## VTi2Si3 (space group Amm2), +1.6% biaxial strain in the (100) plane, other dimensions held
PET-OMat-S (machine-learned potential) results
softest optical mode frequency at q = 0 (negative if unstable): 139.8 cm-1